Q: What does PBEsol give for the (010) surface of Pb2STe (C2/m) (11.0 Å film)?
A: The surface energy is 0.40 J/m².

Q: What does PBEsol+U give for the (100) surface of NaCuO2 (C2/m) (5.7 Å film) (remark: doubtful: it includes the strain energy of another functional's geometry)?
A: The surface energy is 0.27 J/m².

Task: estimate the SevenNet-l3i5 (machine-learned potential) result for a rocksalt columbium carbide(001) slab (Fm-3m, no. 225) (11.2 Å film).
Answer: surface energy 1.58 J/m²
As measured, NbC (Fm-3m) has a mean surface energy of 2.35 J/m².

Q: What does LDA give for a wurtzite gallium(III) antimonide(10-10) slab (P63mc, no. 186) (7.5 Å film) (remark: doubtful: it includes the strain energy of another functional's geometry)?
A: The surface energy is 0.54 J/m².

Task: estimate the r2SCAN result for an In2GaAlAs4(010) slab (Cm, no. 8) (10.4 Å film) (remark: doubtful: it includes the strain energy of another functional's geometry).
Answer: surface energy 0.65 J/m²

Q: What does BLYP give for a WRh3(0001) slab (P63/mmc, no. 194) (10.8 Å film) (remark: doubtful: it includes the strain energy of another functional's geometry)?
A: The surface energy is 1.66 J/m².

Task: estimate the PBE result for an AuCuAl4(100) slab (I422, no. 97) (9.2 Å film) (remark: doubtful: it includes the strain energy of another functional's geometry).
Answer: surface energy 1.14 J/m²

Q: What does rev-vdW-DF2 give for a GeC5(11-20) slab (P3m1, no. 156) (6.9 Å film) (remark: doubtful: it includes the strain energy of another functional's geometry)?
A: The surface energy is 1.33 J/m².

Task: estimate the PBE+D3(BJ) result for a hexagonal cadmium(II) telluride(11-20) slab (7.0 Å film) (remark: doubtful: it includes the strain energy of another functional's geometry).
Answer: surface energy 0.34 J/m²

Task: estimate the r2SCAN result for the (100) surface of chalcostibite CuSbS2 (Pnma) (15.0 Å film).
Answer: surface energy 0.48 J/m²

Task: estimate the PBE result for a hcp cobalt metal(0001) slab (6.0 Å film).
Answer: surface energy 2.16 J/m²
As measured, Co (β (HCP), P63/mmc) has a mean surface energy of 2.1 J/m².

Q: What does r2SCAN give for a PdNiGaAs(010) slab (Pmn21, no. 31) (11.3 Å film)?
A: The surface energy is 1.34 J/m².

Q: What does r2SCAN give for a GeSi3C3Sn(11-20) slab (R3m, no. 160) (8.4 Å film) (remark: doubtful: it includes the strain energy of another functional's geometry)?
A: The surface energy is 1.04 J/m².

Q: What does PBEsol give for an In2NP(110) slab (Pmc21, no. 26) (16.6 Å film)?
A: The surface energy is 0.67 J/m².

Q: What does PBE give for the (010) surface of Pb3HgSeTe3 (Amm2) (12.1 Å film) (remark: doubtful: it includes the strain energy of another functional's geometry)?
A: The surface energy is 0.26 J/m².

Task: estimate the PBE result for a beta-trisilicon tetranitride(0001) slab (P63/m, no. 176) (5.8 Å film) (remark: doubtful: it includes the strain energy of another functional's geometry).
Answer: surface energy 2.58 J/m²
Measurements on Si3N4 (phase not stated) find a mean surface energy of 1.8 J/m² (clean powder surface).